LiSeSbS in Pm by WC (remark: doubtful: it includes the strain energy of another functional's geometry) → ΔEf -0.7 eV/atom
AgZn2GaSe4 in I-42m, under uniaxial strain of -2.4% in the [110] direction by r²SCAN+D4 → V/N 23 A^3/atom